DFT-LDA predicts that anatase-phase TiO2 in which cerium replaces 2 of the titanium atoms in 8 formula units (single quasirandom cell, relaxed to σ = 0, SG P-1, ideal anatase axes a ≤ b, one domain, 0 K, constant strain) (remark: the same calculation in r2SCAN+rVV10 missed its lab check; the anatase cell is partly reconstructed) has a ⟨εs⟩ of 40.5, an εs along a of 30.5, a b-axis static dielectric constant of 63.3 and a static dielectric constant along c of 27.7.

r2SCAN+rVV10 predicts that BuNH2 adsorbed on bare W(110) (coverage 0.88 per nm², intact) has a d_min(N_ads-W_surf) of 2.29 angstrom, a largest Δr(C–N) upon adsorption of 0.026 angstrom, a maximum change in C–C bond length upon adsorption of -0.015 angstrom and a largest Δr(C–H) upon adsorption of 0.014 angstrom.

DFT (PBEsol) gives t-HfO2:Gd (P42/nmc) with 12.5% Gd on the cation sublattice and 3.12% charge-compensating V_O on the O sublattice (Hf28Gd4O62 SQS supercell, one configuration, matched to the polar phase's (001) plane at -2% biaxial strain, own lowest-energy orientation) (remark: not checked against measurements; the tetragonal cell is distorted, and is tetragonal only on average) a pseudocubic lattice parameter, shortest axis of 4.962 angstrom, a median of the three pseudocubic lattice parameters of 5.145 angstrom and a longest pseudocubic lattice constant of 5.172 angstrom.

r2SCAN meta-GGA predicts that interstitial O in amorphous In-Ga-Zn-O with an In:Ga:Zn atomic ratio of 3:1:1 (mean over sites, Fermi level at the conduction band minimum, against ½O2) (remark: a learned potential made the glass; not checked against measurements, and a related check on crystals missed) has an energy of formation for charge state 0 of 0.67 eV and an energy of formation for charge state -2 of -0.30 eV.

r2SCAN meta-GGA predicts that Ir2Al9 (space group P21/c) (r2SCAN-optimized geometry with lattice parameters a < b < c) has a ρ×λ figure of merit (constant mean free path, from the isotropic average of the conductivity tensor) of 29.7 ×10⁻¹⁶ Ω m².

scalar-relativistic CCSD(T) predicts that the isolated neutral Zr–Ba diatomic system (energies in the center-of-mass system, classical scattering by the repulsive branch of the lowest state identified) (remark: not checked against measurements; less sure, as one determinant describes the pair poorly) has a σMT(E = 100 eV) of 5.84 Å², a σMT(E = 300 eV) of 3.64 Å², a σMT(E = 1000 eV) of 1.95 Å² and a σMT(E = 3000 eV) of 1.04 Å².

transition-state theory on HSE06-D3(BJ)//r2SCAN+rVV10 predicts that the reaction [C5H9O2]* + Ru(EtCp)2 → EtCp* + [C5H9O2]Ru(EtCp) (Ru(EtCp)2 = bis(ethylcyclopentadienyl)ruthenium) at a full inhibitor layer of pivalic acid (bound by tBuCOOH + OH* → C5H9O2* + H2O; 0.7 per nm²) on methylated amorphous SiO2 (a model of SiOCH), with 2.8 Si-CH3 and 1.4 OH per nm² (1.45 nm² cell, gas at 10 Pa) (remark: not checked against measurements; a higher saddle may lie on the way; from a constrained structure, not a true saddle; one patch of a glass that a learned potential made; the slab may have a lower form; with estimated vibrations) has a log10 of the forward rate constant from the adsorbed state (s⁻¹) at 250 °C of -30.4.

r2SCAN meta-GGA gives a Zn atom (bonded to 4 O; 2.55 Å from the defect) at interstitial H (charge +1; as a hydroxyl; nearest metals Zn at 2.3 Å, Zn at 2.5 Å, Zn at 2.5 Å, In at 2.6 Å and Ga at 2.7 Å) in amorphous multicomponent oxide with In, Ga and Zn cations in a mole ratio of 1:1:4 (remark: such values missed their lab check; a learned potential made the glass; the sign means little, as η is near 1) a ⁶⁷Zn NMR quadrupolar coupling parameter C_Q of 15.1 MHz and a quadrupolar asymmetry parameter ηQ of 0.99.

r2SCAN ΔSCF on r2SCAN+rVV10 geometries gives a surface N atom (bonded to 2 H and Si, and to Hf of the adsorbate; 0.1 Å above the adsorbate-free surface's top heavy atom) beside intact adsorbed Hf(OMe)4 on NH2/NH-terminated a-Si3N4 (4.3 NH2 nm⁻², 4.3 NH nm⁻²) (surface concentration Γ = 0.86 nm⁻²) (remark: its lab check passed, but had no case like this; one small patch, and a learned potential made the glass; the surface is metastable, as it has a lower form) a N 1s binding energy (referenced to the vacuum level of the adsorbate-free surface, calibrated to one measured line) of 403.41 eV, a N 1s chemical shift referenced to the substrate's own N 1s line of 2.39 eV, an initial-state part of BE(N 1s) − BE(substrate N 1s) of 1.62 eV and a N 1s XPS shift due to final-state effects, measured from the substrate's own peak of 0.77 eV.

LAK on r2SCAN geometries predicts that a Ga atom (bonded to 5 O; 3.51 Å from the defect) at interstitial H (charge -1; as a hydroxyl; nearest metals Ga at 2.3 Å, Ga at 2.4 Å, Zn at 2.4 Å, In at 2.6 Å and Zn at 2.7 Å) in amorphous InGaZnO4 (remark: such values missed their lab check; a learned potential made the glass; it may ionize in a larger cell; metals trap two of the electrons, and in HSE06 such forms are almost never as stable as charge +1; includes a lasting rearrangement of the glass) has a ⁷¹Ga C_Q of 14.8 MHz.

rev-vdW-DF2 gives the splitting of surface-bound N2H4 into 2 surface-bound NH2 fragments on ruthenium(0001) with a pre-existing oxygen coverage of 11.8 atoms per nm² (slab area 1.02 × 10⁻¹⁴ cm² per cell) (remark: the layer rearranges into a higher form than its reference, and a lower one may exist) a nitrogen–nitrogen distance in the transition structure (bond being broken) of 2.28 angstrom, a modulus of the imaginary harmonic frequency of the transition structure on a rigid slab of 116 cm⁻¹, a net Bader charge of the adsorbate at the transition state of -0.17 e and a ZPE correction to the forward barrier of -0.15 eV.

r2SCAN meta-GGA predicts that an O atom (bonded to 2 In and 1 Ga; 2.95 Å from the defect) at interstitial H (charge -1; as H on metal; nearest metals In at 1.7 Å, Ga at 2.9 Å, In at 3.0 Å, In at 3.4 Å and In at 3.4 Å) in amorphous In-Ga-Zn oxide (In:Ga:Zn = 3:1:2) (remark: not checked against measurements; a learned potential made the glass; usually not the lowest form at this charge; without the cell's charged background, about 0.2 eV higher per unit of positive charge; with the core hole its sign may differ) has an initial-state contribution to the O 1s binding energy shift from the average over O atoms in the defect-free film of 0.29 eV and an initial-state chemical shift of the O 1s XPS binding energy from the same atom's defect-free value of -0.04 eV.